Calculated properties

At the PBEsol on HSE06 geometries level, a Mg substitutional adjacent to a Sn substitutional in diamond (carbon) (charge -1, spin 1/2, about C1 symmetry, nucleus: C with 4 C at 1.47 to 1.57 Å, 2.38 Å from the atom with the most spin) shows a carbon-13 contact hyperfine coupling of 16.2 MHz, an anisotropic ¹³C HFC A_aniso (A∥ = A_iso + 2A_aniso) of 1.13 MHz and an integrated spin magnetization in the atom's Voronoi volume of 0.014 electrons.

According to HSE, a substitutional Au impurity at the Si site in 3C-carborundum (F4̄3m) (3C polytype, charge -2, spin 1/2, about Cs symmetry, nucleus: C with 4 Si at 1.87 to 1.91 Å, 2.92 Å from the atom with the most spin, mean of 2 alike) has a carbon-13 contact hyperfine coupling of 15.9 MHz, an anisotropic ¹³C HFC A_aniso (A∥ = A_iso + 2A_aniso) of 2.91 MHz, an integrated spin magnetization in the atom's Voronoi volume of 0.027 electrons, a l = 0 projected spin population in the atom's PAW sphere of 0.003 electrons and a local p-channel spin population (PAW-sphere projection) of 0.015 electrons.